Q: What does r²SCAN give for a Zn atom (bonded to 4 O; 3.64 Å from the defect) at an O vacancy (charge +2; the missing O was bonded to 4 In; nearest metals In at 2.1 Å, In at 2.5 Å, In at 2.6 Å, In at 2.7 Å and Zn at 3.6 Å) in amorphous mixed oxide of indium, gallium and zinc in the atomic proportions 2:1:1 (remark: not checked against measurements; a learned potential made the glass; without the cell's charged background, about 0.2 eV higher per unit of positive charge; with the core hole its sign may differ)?
A: The initial-state Zn 1s core-level binding energy shift relative to the Zn average in the defect-free film is 0.13 eV and the Zn 1s binding energy shift in the initial-state approximation, relative to the same atom without the defect is 0.10 eV.

Q: What does r²SCAN give for an O atom (bonded to 3 In and 1 Zn; 3.33 Å from the defect) at an O vacancy (charge +2; the missing O was bonded to 1 In, 1 Ga and 1 Zn; nearest metals Zn at 2.3 Å, In at 2.6 Å, Ga at 2.7 Å, Zn at 3.2 Å and In at 3.4 Å) in InGaZnO₄ (amorphous) (remark: such values missed their lab check; a learned potential made the glass)?
A: The ¹⁷O quadrupole coupling constant (C_Q) is 4.46 MHz and the electric-field-gradient (EFG) asymmetry η is 0.53.

Q: What does ωB97M-V/SMD//B3LYP-D4 give for the second transition state in the aqueous cleavage of the Si-O bond of Si(CH2Cl)(OH)2-OSiH3 (a cluster model of a low-k film or a silane's monolayer) by HF2⁻ (3 further explicit waters, etchant at 1 mol/L, associative path; at this point: Si-O breaks and H transfer)?
A: The WBI(Si–O_leaving) is 0.23, the IAO atomic charge at the Si centre is 1.83 e and the intrinsic atomic orbital (IAO) charge of the departing oxygen is -0.89 e.

Q: What does CCSD(T)//ωB97X-D3(BJ) give for dissociative electron attachment to gas-phase Si(CF₃)F yielding F⁻ and Si(CF₃) (remark: not checked against measurements)?
A: The thermochemical threshold at 0 K is 2.91 eV.

Task: estimate the CCSD(T)//ωB97X-D3(BJ) result for the vapor-phase conversion of ZnCl₂ and SiH₂Cl₂ into ZnHCl and SiHCl₃ by exchange of ligands (remark: not checked against measurements).
Answer: reaction enthalpy ΔH_r (298 K) 24.3 kJ/mol

Task: estimate the HSE result for Tc on Ga's site in wurtzite GaN in P63mc (net spin 1 μB at charge +1 and 0 μB at charge 0).
Answer: ΔQ (+1/0) 1.03 amu^½ Å and largest atomic displacement between the +1 and 0 charge states 0.07 Å

Task: estimate the r²SCAN+rVV10 result for Mo(NtBu)2(NMe2)2 adsorbed on Mo(110), with half a layer of O in threefold hollows (2×1) (intact molecule, surface coverage 0.55 nm^-2) (remark: not checked against measurements).
Answer: adsorption energy (negative if bound) -2.57 eV

Q: What does GGA-PBEsol give for wurtzite AlN with In on 4.17% of the cation sites and La on 4.17% of the cation sites (stress-free, one quasi-random Al44In2La2N48 cell, single domain) (remark: the same calculation in r2SCAN+rVV10 missed its lab check)?
A: The d33 piezoelectric coefficient is 6.6 pm/V, the d31 piezoelectric coefficient is -2.9 pm/V, the d15 piezoelectric coefficient is -4.6 pm/V and the piezoelectric strain coefficient d33,f of a laterally clamped film, along c is 4.74 pm/V.